Calculated properties

Within rev-vdW-DF2, rhombohedral NiFBr (R3m) is found to have a mass density of 5.153 g/cm^3, an avg. NN distance r_NN of 2.261 Å, a lattice parameter along the a axis of 3.408 Å, a c of 15.15 Å and a mean distance between the fluorine site and the 3 closest atoms of 2.169 Å.